Simulation summary

Compound & Case & Method & Remark & Result \\
\hline
HfO2(-111) (monoclinic, clean surface) & C atom (bonded to 3 H and O) of intact adsorbed SiMe3(OMe), adsorbed at an areal density of 0.76/nm² & PBEsol ΔSCF on r2SCAN+rVV10 geometries & not checked against measurements & core-level C 1s binding-energy shift (relative to C bonded to 3 H and O in gaseous SiMe3(OMe)) -0.17 eV \\
(101) face of alpha-cristobalite SiO2 carrying 4.9 hydroxyls per square nanometre as single silanols & C atom (in C8H19HfN2O2; bonded to 3 H and C; C-C 1.53 Å; one of 2 alike) of the adsorbed product of the step O-Hf(NEtMe)3* + AcOH → O-Hf(NEtMe)2(OAc)* + HNEtMe (earlier: Hf(NEtMe)4 binds at O-H and loses NEtMe as HNEtMe), adsorbed at an areal density of 0.61/nm² & r2SCAN ΔSCF on r2SCAN+rVV10 geometries & not checked against measurements; the product may have lower forms & core-level C 1s binding-energy shift (relative to C bonded to 3 H and C in gaseous AcOH) -1.89 eV; initial-state part of the C 1s shift (relative to C bonded to 3 H and C in gaseous AcOH) -0.75 eV; final-state (screening) part of the C 1s shift (relative to C bonded to 3 H and C in gaseous AcOH) -1.14 eV \\
amorphous Al2O3 with 7.2 OH groups/nm² & C atom (bonded to O and 3 C; one of 4 alike) of intact adsorbed Hf(OtBu)4, adsorbed at an areal density of 0.45/nm² & HSE06 ΔSCF on r2SCAN+rVV10 geometries & not checked against measurements; one small patch, and a learned potential made the glass; the surface is metastable, as it has a lower form; partly dissociated, with a bond stretched by over 18%; a bond of the surface opens & core-level C 1s binding-energy shift (relative to C bonded to O and 3 C in gaseous Hf(OtBu)4) -0.41 eV \\
SiO2 on the polar faces of 4H-SiC & C atom (bonded to 1 H at 1.10 Å and 3 Si at 1.86 to 1.87 Å; bonded to the added H; 1.0 Å into the 4H-SiC from the interface at the Si face (0001) of 4H-SiC) at a Si vacancy with added 2 H (charge 0; 3.0 Å into the 4H-SiC from the interface at the Si face (0001) of 4H-SiC) in a stack & PBEsol ΔSCF on HSE06 geometries & atoms' shifts narrowly missed their lab check; one small model of the interface & core-level C 1s binding-energy shift (relative to the same atom without the defect) -0.03 eV; initial-state part of the C 1s shift (relative to the same atom without the defect) -0.33 eV; final-state (screening) part of the C 1s shift (relative to the same atom without the defect) 0.30 eV \\